Computed values

In3GaAs4 [P-43m] (under uniaxial strain of +1.6% in the [111] direction) was studied in MACE-MPA-0 (machine-learned potential), where its E_strain equals 1.848 meV/atom and its axial stress under uniaxial loading (tensile positive) equals 1.312 GPa.

10H-zinc monosulfide [P63mc] (+3% isotropic strain within the (10-10) plane) was studied in LDA, where its calculated bandgap equals 1.40 eV. As measured, unstrained ZnS (phase not stated) has a band gap of 3.66 eV (direct, bulk).

Within PBE, Mg4As2O9 [P-3c1] (-3.6% isotropic strain within the (0001) plane) is found to have an E_strain of 32.22 meV/atom and an average in-plane stress (tensile positive) of -14.84 GPa.

Within r2SCAN, ScZnAlO4 [R3m] is found to have an effective mass of electrons of 0.43 m_e.